Computed values

P21/c monoclinic phase of ZrO2 with Sr dopants at 3.12% of cation sites and charge-neutralizing O vacancies at 1.56% of sites, Zr31SrO63 SQS supercell, one configuration, matched to the polar phase's (001) plane at +2% biaxial strain, own lowest-energy orientation by r²SCAN+rVV10 => ECN(Sr) 5.8, mean Sr bond length 2.394 angstrom, ECN(Zr) 6.6, mean Zr bond length 2.137 angstrom, ECN(O) 3.4, mean O bond length 2.141 angstrom